DFT-r2SCAN gives a (10$\bar{1}$3)-oriented surface of B6 Nb1 Zr2 (space group #191) (remark: on (10−13), next to B, Nb and Zr) an E$_{FS}$(H$_2$ dissociation, adjacent fragments, r²SCAN) of -1.47 eV.
DFT-r2SCAN gives a (110)-oriented surface of Bi1 Te1 Th1 (space group #129) a surface energy of 0.6 J m⁻².
DFT-r2SCAN predicts that Pd5 Sr1 (space group #191) has a shear modulus of elasticity of 50 GPa and an elastic modulus of 131 GPa.
r2SCAN+rVV10 predicts that Hg3 Rb2 Te4 (space group #60) has a computed electronic band gap of 1.5 eV.
DFT-HSE06 predicts that calcium metasilicate-walstromite has a computed min. direct gap of 6.66 eV.
DFT-r2SCAN gives Al6 Co1 (space group #63) a heat of formation of -0.2 eV atom⁻¹.
RPBE gives the (0001) surface of Zr2PSe2 (space group R-3m) a ΔE_H (RPBE) of 0.94 eV.
learned potential, on a structure that it relaxed and DFT didn't predicts that a (001)-oriented surface of Ba1 Ge1 Pd2 (space group #59) has a H adsorption energy from a machine-learned potential (geometry optimized with that potential, not DFT) of -0.15 eV, an E$_{ads}$ of CO (MLIP energy and geometry, no DFT relaxation) of -0.75 eV and an adsorption energy difference (H minus CO) from a machine-learning interatomic potential at its own optimized geometry without DFT reoptimization of 0.61 eV.
r2SCAN+rVV10 gives a (0001)-oriented surface of As1 Bi3 Te6 (space group #160) a semilocal EA of 4.61 eV and an E$_{vac}$ − E$_{VBM}$ (semilocal DFT) of 5.08 eV.
DFT-r2SCAN predicts that B2 H2 In2 K2 O18 P4 (space group #2) has a shear modulus of elasticity of 27 GPa and an elastic modulus of 71 GPa.
DFT-r2SCAN predicts that P3 Re1 (space group #62) has a shear modulus of elasticity of 139 GPa and an elastic modulus of 333 GPa.
DFT-r2SCAN gives Au2CdSn (space group Pm) a heat of formation of -0.1 eV atom⁻¹.
DD-r2SCANH with spin-orbit coupling predicts that As1 B1 Ba1 F10 (space group #62) has a computed electronic band gap of 12.8 eV.
DFT-r2SCAN predicts that Ca4 Nb2 O9 (space group #14) has a magnetization M of 0.0 μ_B/atom.
DFT-r2SCAN predicts that Ni7 Pd1 S16 (space group #148) has a heat of formation of -0.4 eV atom⁻¹.
DFT-r2SCAN predicts that B1 La3 N2 O3 (space group #62) has an incompressibility of 133 GPa.
DFT-r2SCAN gives B1 N2 Ti4 (space group #63) a heat of formation of -1.4 eV atom⁻¹.
DFT-r2SCAN gives interstitial S in Zr2AlC MAX phase (space group P63/mmc) (remark: with one Al atom pushed out of its site, with the framework broken) an E$_{bind}$ (single S interstitial) of 3.01 eV.
DFT-r2SCAN gives Ca5 N6 Ti2 (space group #15) a magnetization M of 0.0 μ_B/atom.
DFT-r2SCAN predicts that Na1 Nd1 O8 Se2 (space group #2) (remark: 4f moments left out) has a magnetization M of 0.0 μ_B/atom.
DFT-r2SCAN predicts that Ba1 Cu4 S4 (space group #87) has a magnetization M of 0.0 μ_B/atom.
DFT-r2SCAN predicts that a (100)-oriented surface of C15 YIr$_2$ has a WF of 3.9 eV.
r2SCAN+U gives the (130) surface of MnFe3O5 (space group Cmcm) an E$_{ads}$(H$_2$O) on a metal or metalloid ion of -0.96 eV, an E$_{ads}$(CO) on a metal or metalloid ion of -0.43 eV and a ΔΔE_ads(CO − H$_2$O) at a metal/metalloid ion site of 0.53 eV.
DFT-HSE06 gives Mn1 Mo7 S16 (space group #38) a computed electronic band gap of 0.1 eV.